DFT results

We ran r²SCAN on CoRu₆Ga in P4/mmm, No. 123 and found that its shear modulus is 115 GPa and its Young's modulus is 302 GPa.
When Zn5Al2S8 in I-4m2 is calculated with G0W0 with spin-orbit coupling, the theoretical band gap is 4.1 eV.
We ran r2SCAN+U on GeW₇Si₁₆O₄₈ in C2, No. 5 and found that its energy of formation is -2.7 eV per atom.
When a neutral Cr vacancy in CrRh₃ in Pm-3m, No. 221 is calculated with r²SCAN, the change of the net moment by a vacancy is 2.82 μB.
When Sb2Se in P-3m1 is calculated with r2SCAN+D4, the volume is 29 Å³ per atom.
When NaLiNi₂I₂O₁₂ in P2, No. 3 is calculated with r2SCAN+U+rVV10, the volume is 11 Å³ per atom.
We ran r²SCAN on the (110) surface of Heusler Ni2ZrIn in Fm-3m (no spin) and found that its work function is 4.0 eV.
When Ga2O3 (phase not stated) is measured, the band gap is 4.6 eV (probably optical gap). When Ga₂O₃ in Cc, No. 9 is calculated with HSE06, the theoretical band gap is 3.9 eV.
We ran r²SCAN on the orthorhombic CaVO₃(010) surface in Pnma, No. 62 (remark: on the CaO side of (010), next to Ca and O) and found that its energy of H2's fragments side by side in r2SCAN is -0.07 eV.
We ran r2SCAN+rVV10 on ScAl₂B₆ in P6/mmm, No. 191 and found that its volume is 9 Å³ per atom.
We ran r2SCANh on KTl₃Se₂ in C2/m, No. 12 and found that its theoretical least direct gap is 1.75 eV, its theoretical band gap with spin-orbit coupling is 0.84 eV, its density is 6.71 g/cm³ and its energy above competing phases is 25 meV/atom.
We ran GLLB-SC on KBiTe₂ in R-3m, No. 166 and found that its theoretical excess of the least direct gap over the band gap in GLLB-SC is 0.22 eV.